First-principles data

MgAgInSe3 in Cm, No. 8, (010) facet, slab thickness = 6.4 Å; TASK; valence band maximum below the vacuum level: 5.63 eV
La2ScPdO6 in C2/m, No. 12; HSE06 hybrid DFT; DOS within ~0.4 eV of E_F: 0.239 states/eV per atom
LiPoO2Br in P21/m, No. 11, (010) facet, slab thickness = 4.1 Å; GGA-PBEsol; calculated direct gap E_g,dir: 2.925 eV
ordered Hf0.6Zr0.4N in I4/mmm, No. 139; GGA-PBEsol; DOS within ~0.4 eV of E_F: 0.320 states/eV per atom